Simulation summary

[PET-MAD-S 1.6 (machine-learned potential)] InAuPdSn in P3m1, trigonal: wavenumber of the lowest-lying optical phonon at the Brillouin zone centre (negative if imaginary) = 79.46 cm⁻¹